Computed values

[RPBE on rescaled r2SCAN geometries] cubic Cu (copper) (Fm-3m, #225), substitutional Ru-P pair (both on Cu sites), separated by 4.43 Å, their lattice sites by 4.37 Å, 2 host atoms adjacent to both, 108-site supercell (remark: the same calculation in r2SCAN missed its lab check on indium's pairs in Cu and Ag): binding energy Eb (positive values indicate an attractive interaction) = 0.062 eV